Compound	Symmetry	Functional	Remark	Ratio of bulk modulus to shear modulus	Longitudinal wave speed c_L [km s⁻¹]	Shear wave velocity [km s⁻¹]	Average speed of sound [km s⁻¹]	Debye characteristic temperature [K]	Minimum lattice thermal conductivity [W m⁻¹ K⁻¹]
Mg2Pd5P2	P4/mmm	DFT-r2SCAN	metallic, and in good metals electrons carry most of the heat	2.91	5.13	2.49	2.80	336	0.91
CuPt4Se8	F-43m	DFT-r2SCAN	metallic, and in good metals electrons carry most of the heat	2.33	3.49	1.83	2.04	217	0.51
Ca6AuZn	I4/mmm	DFT-r2SCAN	metallic, and in good metals electrons carry most of the heat	1.74	3.80	2.17	2.41	224	0.44
MnFe3Co8Ga4	R-3m	DFT-r2SCAN	metallic, and in good metals electrons carry most of the heat	1.91	6.17	3.43	3.82	505	1.4